When the (010) surface of Y3Cu2 [Cmmm] is calculated with r2SCAN, the WF is 2.89 eV. We ran r2SCAN on the (102) surface plane of Mn₄Co₅Ga [P4/mmm] and found that its WF is 4.10 eV. When the (100) surface of MgCu2-type SrAl2 [Fd-3m] is calculated with r2SCAN, the WF is 2.87 eV. When the (013) surface of Ti2PdCu2 [Immm] is calculated with r2SCAN, the WF is 4.57 eV. We ran PBEsol on the (101̄2) surface plane of Ti₁₀Sn₃Sb₃ [P6̄2m] and found that its WF is 4.20 eV. When the (113) surface plane of Fe₃Pt₄Al [P4/mmm] is calculated with r2SCAN, the WF is 4.57 eV. We ran r2SCAN on the (201) surface of HfCoGe [Pnma] and found that its WF is 4.04 eV. When the (213̄0) surface plane of NiAs-type chromium(II) selenide [P6₃/mmc] is calculated with r2SCAN, the WF is 4.47 eV.